Within r²SCAN, a Ga atom (bonded to 5 O; 2.42 Å from the defect) at interstitial H (charge -1; as a hydroxyl; nearest metals Ga at 2.4 Å, Ga at 2.6 Å, Ga at 2.7 Å, Zn at 3.0 Å and Ga at 3.2 Å) in amorphous Ga-Zn-O with Ga:Zn = 5:1 (remark: not checked against measurements; a learned potential made the glass; metals trap two of the electrons; without the cell's charged background, about 0.2 eV higher per unit of positive charge; with the core hole its sign may differ) is found to have a ΔEB(Ga 1s, initial state) with respect to the pristine-film Ga average of -0.10 eV and an initial-state ΔBE(Ga 1s) vs. the same atom without the defect of -0.41 eV.

A Ga atom (bonded to 5 O; 2.58 Å from the defect) at interstitial H (charge +1; as a hydroxyl; nearest metals Ga at 2.4 Å, Ga at 2.6 Å, Ga at 2.9 Å, Ga at 2.9 Å and In at 3.1 Å) in amorphous In-Ga-O with In:Ga = 1:5 was studied in r²SCAN (remark: not checked against measurements; a learned potential made the glass; includes a lasting rearrangement of the glass; without the cell's charged background, about 0.2 eV higher per unit of positive charge; with the core hole its sign may differ), where its ΔEB(Ga 1s, initial state) with respect to the pristine-film Ga average equals -0.30 eV and its initial-state ΔBE(Ga 1s) vs. the same atom without the defect equals 0.12 eV.